First-principles data

ωB97X-D3(BJ) gives vapor-phase SiCl2 insertion into a bond of MoCl4 producing Mo(SiCl3)Cl3 a partial charge on the product's molybdenum atom (Hirshfeld scheme) of 0.49 e and a partial charge on the product's silicon atom (Hirshfeld scheme) of 0.18 e.
ωB97X-D3(BJ) predicts that the gas-phase ligand exchange Ir(acac)(CO)2 + BCl3 → IrCl(CO)2 + BCl2OC(CH3)(CHC(CH3)(O)) (acac: acetylacetonate) has a length of the first reactant's iridium–oxygen bond undergoing reaction of 2.04 Å, a Mayer bond order in reactant 1 of the Ir–O bond involved in the reaction of 0.94, a q_Hirshfeld(Ir) in the first reactant of 0.09 e, a bond distance d(B–Cl) (reactant 2, reacting bond) of 1.74 Å, a second-reactant Mayer bond order for the B–Cl bond that undergoes reaction of 1.33 and a Hirshfeld partial charge on the B atom of the second reactant of 0.16 e.
r2SCAN+rVV10 predicts that MoCl5 adsorbed on a full inhibitor layer of (dimethylamino)trimethylsilane (bound by SiMe3(NMe2) + H* → SiC3H9* + C2H7N; 3.4 per nm²) on non-crystalline TiO2 with 4.1 surface OH groups per square nanometer (1.46 nm² cell) (remark: not checked against measurements; one patch of a glass that a learned potential made) has an energy of molecular adsorption, with negative values meaning bound of -0.52 eV.
LAK gives Rb2 Sb4 Zn5 [No. 63] (r2SCAN structure, axes b < a < c) (remark: without dispersion, so weakly bound layers or chains may lie too far apart; its Fermi surface is small, so slight doping could change this greatly; it has a gap, or nearly one, in some functional, so may be no metal) a specific Sharvin conductance, (111) plane of 0.00501 ×10¹⁵ S/m².
r2SCAN predicts that an O atom (bonded to 4 In; 3.21 Å from the defect) at interstitial H (charge +1; as a hydroxyl; nearest metals Zn at 2.5 Å, Zn at 2.5 Å, Zn at 2.5 Å, In at 2.6 Å and In at 2.7 Å) in amorphous In-Ga-Zn-O (In:Ga:Zn = 2:1:2) (remark: not checked against measurements; a learned potential made the glass; the structure isn't a minimum in HSE06; without the cell's charged background, about 0.2 eV higher per unit of positive charge; with the core hole its sign may differ) has an initial-state O 1s core-level binding energy shift relative to the O average in the defect-free film of 0.47 eV and an initial-state O 1s core-level binding energy shift relative to the same atom in the defect-free structure of 0.11 eV.
r2SCAN + one-dimensional multiphonon theory with HSE06 coupling predicts that N(i) in O1 Zn1 (net spin 2 μB at charge +1 and 1 μB at charge 0) (remark: from an extrapolated curve; such values missed their lab check badly, and real capture can be far faster) has a hole-capture cross section of the 0 charge state at 300 K, direct multiphonon process of 1.6e-16 cm².
HSE06 predicts that H(i) in hexagonal La2O3 [No. 164] (in its lowest form at each charge) (remark: not checked against measurements) has a lowest principal value of the defect elastic dipole, q = -1, Fermi energy at the valence-band maximum (expansion positive) of 0.9 eV, a middle principal elastic dipole moment at charge -1, Fermi level at VBM (sign convention: positive expands the crystal) of 5.1 eV and an elastic dipole tensor, max. principal value (q = -1, EF at VBM, > 0 for expansion) of 5.1 eV.
r2SCAN predicts that wurtzite-type AlN with zinc substituted on 8.33% and hafnium on 8.33% of the cation sites ((0001) film at +2% biaxial strain, one quasi-random Al40Zn4Hf4N48 cell) (remark: the same calculation in HSE06 missed its lab check) has a calculated Eg (counting any defect levels) of 2.9 eV.
LDA gives rock salt AlN with Ga on 8.33% of the cation sites (stress-free, one quasi-random Al44Ga4N48 cell) a unit-cell dimension a of 4.027 Å.
transition-state theory on rev-vdW-DF2//r2SCAN+rVV10 predicts that the reaction N-H* + ZrCp(NMe2)3 → N-Zr(C5H5)(NMe2)2* + HNMe2 (first ligand exchange) on β-Si3N4(0001) surface with 6.0 NH2/nm² and 6.0 NH/nm² (1.50 nm² cell) (remark: r2SCAN+rVV10 missed its lab check on barriers) has a common logarithm of the rate constant in s⁻¹ for the adsorbed reactant to cross the barrier at 100 °C of -2.0, a common logarithm of the rate constant in s⁻¹ for the adsorbed reactant to cross the barrier at 200 °C of 1.1, a common logarithm of the rate constant in s⁻¹ for the adsorbed reactant to cross the barrier at 300 °C of 3.1 and a common logarithm of the rate constant in s⁻¹ for the adsorbed reactant to cross the barrier at 400 °C of 4.5.
PBE0-D3(BJ)/SMD//B3LYP-D4 gives HF-mediated Si–O bond scission in the SiO2 model cluster Si(OSiH3)3-OSiH3 in water (3 further explicit waters, etchant at 1 mol/L, associative path) (remark: this method missed its lab check) a free energy of activation ΔG_act (25 °C, max. rise from reactants or any prior minimum) of 71.8 kJ mol⁻¹ and a decadic logarithm of the Eyring–Polanyi rate per bond in s⁻¹ at 25 °C with etchant at 1 mol dm⁻³ of 0.2.
ωB97M-V//PBE0-D3(BJ) predicts that the gas-phase reaction Nb(OiPr)5 → Nb(OH)(OiPr)4 + propene (remark: not checked against measurements) has an enthalpy change of the reaction at 298 K of 68.3 kJ mol⁻¹, a Gibbs free energy change of the reaction at 298 K and 1 bar of 15 kJ mol⁻¹, a Gibbs free energy change of the reaction at 500 K and 1 bar of -24 kJ mol⁻¹ and a Gibbs free energy change of the reaction at 700 K and 1 bar of -63 kJ mol⁻¹.
RPBE//rev-vdW-DF2 gives the reaction CH3N(CH3)CH2CHNCH3* → CH3N(CH3)CH2CNCH3* + H* on Si-terminated CoSi2(111) (remark: not checked against measurements) a ΔE of reaction with adsorbates at infinite separation of -0.18 eV.
r2SCAN predicts that a Ga atom (bonded to 5 O at 1.84 to 2.13 Å) in low-density non-crystalline InGaZnO4 (mass density 5.24 g/cm³) (defect-free, quenched sample 2) (remark: such values missed their lab check; a learned potential made the glass) has a ⁷¹Ga C_Q of -19.5 MHz and an asymmetry parameter η of the electric field gradient tensor of 0.33.
dielectric-dependent range-separated hybrid r2SCAN gives the N adatom defect in free-standing monolayer MoSe2 (2H phase) (remark: the same atoms are lower as another defect; such values missed their lab check) a (0/+) thermodynamic transition level above the valence band edge of 0.40 eV, a (0/+) thermodynamic transition level below the conduction band edge of 2.04 eV, a (+1/0) transition level referenced to vacuum of -5.59 eV, a (−/0) thermodynamic transition level above the valence band edge of 1.72 eV, a (−/0) thermodynamic transition level below the conduction band edge of 0.72 eV and a (0/-1) transition level referenced to vacuum of -4.27 eV.
RPBE on r2SCAN+rVV10 geometries gives one Ta atom on defect-free freestanding single-layer InSe (remark: the same calculation in r2SCAN+rVV10 missed its lab check; the atom pulls one of the sheet's from its place) a relative energy of the permeation transition state (reference: isolated atom) of -2.99 eV.
B2GP-PLYP-D3(BJ)//ωB97X-D3(BJ) gives the gas-phase dissociative electron attachment e⁻ + SnH2(NMe2)2 → SnH2(NMe2) + NMe2⁻ (remark: not checked against measurements) a reaction threshold energy from thermochemistry at 0 K of 2.02 eV.
PBEsol gives a cluster of 4 Ta atoms on adsorbate-free Si(100) in the p(2×2) buckled-dimer reconstruction (unreacted with the surface) (remark: the same calculation in r2SCAN+rVV10 missed its lab check; an atom lies within the surface; may include a change of the surface itself; the flat form isn't level) an energy of the heaped or upright form less the flat-lying form of 1.56 eV.
LC-ωPBE-D3(BJ)/SMD//B3LYP-D4 gives the splitting of the Zn(OH)(H2O)2-OSn(OH)3 cluster at its Zn-O linkage by HF2⁻ in aqueous medium (model for IGZO, ITO and other In, Ga, Zn or Sn oxides) (3 further explicit waters, etchant at 1 mol/L, a path on which the metal first binds the new group) (remark: this method missed its lab check; the change with temperature is unreliable; the metal has fewer neighbors than in many solids, so may react far more easily than its film; the metal may hold too few waters; ωB97M-V's barriers on metals are below measured ones; forms with a further bridge, which can be much lower, were left out) a decadic logarithm of the Eyring–Polanyi rate per bond in s⁻¹ at 80 °C with etchant at 1 mol dm⁻³ of 6.8.
r2SCAN gives tetragonal (P42/nmc) HfO2 with Nb on 6.25% of the cation sites and N on 3.12% of the anion sites (stress-free, one quasi-random Hf30Nb2O62N2 cell) (remark: not checked against measurements; the tetragonal cell has distorted in this method) a smallest of the three pseudocubic lattice parameters of 5.062 Å, an intermediate pseudocubic lattice constant of 5.088 Å and a maximum pseudocubic lattice parameter of 5.212 Å.
PBE0-D3(BJ) predicts that gaseous TeMe(NHtBu) has a μ of 0.75 D, an E_HOMO of -5.76 eV, a calculated H-L gap of 5.07 eV, a ZPE of 458.4 kJ mol⁻¹, a standard absolute molar entropy, 298 K of 422 J/(mol K) and a harmonic wavenumber of the most intense infrared absorption of 1246 cm^-1.
HSE06 predicts that Ti(Al) in CuAu-ordered GaAlAs2 (an ordered alloy) (remark: this method missed its lab check on levels) has an emission bandwidth at 300 K for electron capture by a center of charge +1 of 0.20 eV.
r2SCAN+rVV10 gives Ru/W2N(001) (single adatom, clean surface, tetragonal β-Mo2N structure type) (remark: this method missed its lab check on metal adatoms; the adatom is metastable, as it's lower once it enters or rearranges the surface; the slab's magnetism may be an artefact; the surface is metastable, as it has a lower form) an adsorption energy relative to the free atom (negative = bound) of -5.659 eV.
r2SCAN+rVV10 predicts that the Fe adatom defect in free-standing monolayer WSe2 (2H phase) (remark: such values missed their lab check) has a (0/+) thermodynamic transition level above the valence band edge of 0.77 eV, a (0/+) thermodynamic transition level below the conduction band edge of 0.94 eV, a (+1/0) transition level referenced to vacuum of -4.58 eV, a (−/0) thermodynamic transition level above the valence band edge of 1.98 eV, a (−/0) thermodynamic transition level below the conduction band edge of -0.28 eV and a (0/-1) transition level referenced to vacuum of -3.36 eV.
CCSD(T)//ωB97X-D3(BJ) gives dissociative electron capture by gaseous CHBr to give CBr⁻ and atomic hydrogen (remark: not checked against measurements; a ground state's spin is unsure; spin-contaminated) a reaction threshold energy from thermochemistry at 0 K of 1.92 eV.
r2SCAN+rVV10 predicts that the etch step (*Si)2(*SiH)GeH + Cl2(g) → (*Si)2GeHCl + *SiHCl (Cl2 breaking the Ge-Si dimer bond) on Si0.5Ge0.5(100) (2×1) reconstruction with one H on each atom of the dimers (at a site where one Ge atom starts bonded to H at 1.54, Si at 2.40, Si at 2.41, Si at 2.44 Å, 1.22 nm² cell) (remark: one random arrangement of the alloy) has a Ge-Cl distance of the newly formed bond in the product of 2.18 Å and a Si-Cl distance of the newly formed bond in the product of 2.06 Å.
r2SCAN+rVV10 predicts that a pseudomorphic Ag overlayer on clean TaC(100) (2 monolayers) has a work function (WF) of 3.93 eV, a minimum interatomic distance between the first monolayer and substrate C of 2.25 Å, an average Bader charge of the first-layer atoms of 0.01 e, an abs(μ_spin) per atom (Hirshfeld, top layer) of 0.00 μB and a surface-layer d-band centre with respect to the Fermi level of -4.27 eV.
LAK gives Ba1 Cu1 [No. 194] (r2SCAN structure) (remark: without dispersion, so weakly bound layers or chains may lie too far apart) a specific Sharvin conductance, (0001) plane of 0.200 ×10¹⁵ S/m², a specific Sharvin conductance, (10-10) plane of 0.228 ×10¹⁵ S/m², a specific Sharvin conductance, (11-20) plane of 0.227 ×10¹⁵ S/m² and a specific Sharvin conductance, (10-11) plane of 0.235 ×10¹⁵ S/m².
a collision-limit estimate on r2SCAN-D4//PBE0-D3(BJ) gives the gas-phase reaction SnCl4(thf) → SnCl4 + THF (thf: tetrahydrofuran) (remark: not checked against measurements) a log10 of the upper limit to the high-pressure-limit rate constant (s⁻¹) at 200 °C of 12.4.
optB88-vdW on rev-vdW-DF2 geometries gives an ordered monolayer of the thiol C8H18S (R-SH → RS* + ½ H2, R = octyl) on bare Ta(110) (3.72 molecules per nm², 2 per cell) (remark: this kind of calculation missed its lab check; such changes were mostly too negative; noisy by about 0.05 eV) a work function shift relative to the uncoated surface of -2.10 eV.
PBE0-D3(BJ)//ωB97X-D3(BJ) gives the gas-phase abstraction Nb((CH3)3CN)(N(CH3)2)3 + H → Nb((CH3)3CN)(CH3NCH2)(N(CH3)2)2 + H2 (remark: the same calculation in ωB97M-V missed its lab check on activation energies) an activation enthalpy at 298 K relative to the separated reactants on the doublet surface of -2.2 kJ mol⁻¹.
B2GP-PLYP-D3(BJ)//ωB97X-D3(BJ) predicts that gaseous GaH3(NHMe2) (name: (dimethylamine)trihydridogallium) (remark: not checked against measurements; the ion is at best metastable; a dipole-bound anion wouldn't show in this basis) has an AEA (anion consists of loosely bound fragments) of -0.59 eV.